Crystal & Space group & Method & Remark & Result \\
\hline
Al3 Os2 & I4/mmm, No. 139 & PBEsol + non-self-consistent spin-orbit coupling on rescaled r²SCAN geometries & not checked against measurements & area-normalized bulk ballistic conductance G_bal/A along [110] at 300 K 0.554 ×10¹⁵ S/m² \\
Al1 Os1 & Pm3̄m, No. 221 & RPBE on rescaled r²SCAN geometries & not checked against measurements & area-normalized bulk ballistic conductance G_bal/A along [001] at 300 K 1.23 ×10¹⁵ S/m² \\